At the r2SCAN+U level, Sr7Mn4O15 (P21/c) (temperature: 300) shows a Γ_4ph/Γ_total of heat-carrying phonons at room temperature (r2SCAN+U, BTE) of 12.0 % and a phonon mean free path at 50% cumulative lattice thermal conductivity at room temperature (BTE, r2SCAN+U) of 15.3 nm.

At the DFT (r2SCAN) level, the Li₄Ga₂Al(112̄0) surface (R3̄m) shows an E_surf of 0.70 J m-2.

At the r2SCAN+rVV10 with independent particles and HSE06's gap, at long wavelengths level, Mg₃Ga₂Te₄ (I4₁/amd) shows a static birefringence Δn (IPA) of 0.225 and an independent-particle refractive index in the long-wavelength limit of 2.71.

At the derived from AMSET without the carriers' screening of phonons (r2SCAN's bands fitted to HSE06's, with spin-orbit coupling), and from the phonons' Boltzmann equation (r2SCAN) level, Rb4HgGa12Sb6P4 (I-43m) (temperature: 900, bands: hse06, carriers: electrons, doping: 19) shows an n-type zT_max at 900 K with κ_lat extrapolated from 300 K of 2.18.

According to DFT (r2SCAN), CoNi₂Ga₂Ge (Cmmm) has a density ρ of 7.81 g/cm^3, an E_coh per atom of 4.19 eV atom⁻¹ and a density of states at the Fermi energy of 0.408 per eV per atom.

According to DFT (r2SCAN), ordered Sr₀.₇₅Ca₀.₂₅B₂O₄ (P2) has an energy above the convex hull of competing phases of 6 meV/atom.

At the DFT (r2SCAN) level, ZrTi2B4C (R-3m) shows a bulk modulus B0 of 249 GPa.

According to r2SCAN+U, Na₃AgCu₄O₈ (P2/m) has a mean atomic volume of 11.4 Å^3/atom.

According to r2SCAN, averaged at 300 K, over all directions, Sr₂OI₂ (Ibam) has an average hole effective mass of 1.45 m₀.

According to Boltzmann equation in PET-MAD, on a structure that the potential relaxed and DFT didn't, PtPo7O16 (C2) (temperature: 300) has a MLIP-BTE fraction of phonon thermal conductivity arising from intermode tunneling at room temperature of 32.62 %, a fraction of the scattering of heat-carrying phonons arising from four-phonon (4ph) processes at room temperature in a Boltzmann transport calculation with a machine learning interatomic potential (MLIP) of 6.2 %, a phonon mean free path at 50% cumulative lattice thermal conductivity at room temperature (BTE, machine-learning potential) of 31.5 nm, a lattice thermal conductivity along the a axis at room temperature from the Boltzmann transport equation with a machine learning interatomic potential of 1.73 W/(m K), a b-axis lattice thermal conductivity at room temperature (machine-learned interatomic potential, phonon BTE) of 1.63 W/(m K) and a phonon thermal conductivity along the c axis at room temperature from the BTE with an ML potential of 1.75 W/(m K).

At the DFT (r2SCAN) level, the Ta₂CuZn₃(101̄2) surface (P6₃/mmc) shows an E_surf of 2.28 J m-2.

According to DFT (r2SCAN), TiO₂ (titanium dioxide) (P2/m) has a magnetic moment of 0.00 μ_B/atom.